DFT results

GaPd₁₄Mn (space group P4/mmm) / AM05 / average DOS within approximately ±0.4 eV of the Fermi level 1.212 states/eV per atom / near-EF spin polarization 3.45 % / maximum spin magnetic moment on a single atom 3.795 μ_B
ZrMoS4 (space group P-3m1) / HSEsol / average DOS within approximately ±0.4 eV of the Fermi level 0.163 states/eV per atom
Al₅Ag₄ (space group P1̄), Pd(Ag) (site 1 of 2), 1-in-16 replacement / hybrid DFT (HSE06) / average DOS within approximately ±0.4 eV of the Fermi level 0.276 states/eV per atom
PdBaSiGe₂ (space group I4mm), As(Ge), 1-in-10 replacement / hybrid DFT (HSE06) / average DOS within approximately ±0.4 eV of the Fermi level 0.301 states/eV per atom
AgIrZrSc (space group F4̄3m), Ag(Zr)⁰, 32 atoms/cell / r²SCAN+SOC / average DOS within approximately ±0.4 eV of the Fermi level 0.630 states/eV per atom
Sn₆Rh₄La (space group I4̄2m) / HSEsol / average DOS within approximately ±0.4 eV of the Fermi level 0.321 states/eV per atom
CaSr₂Ba₈ (space group P1̄), V(Sr)⁰, 33 atoms/cell / hybrid DFT (HSE06) / average DOS within approximately ±0.4 eV of the Fermi level 1.315 states/eV per atom
CrTaN (space group P31m) / rev-vdW-DF2 / average DOS within approximately ±0.4 eV of the Fermi level 0.709 states/eV per atom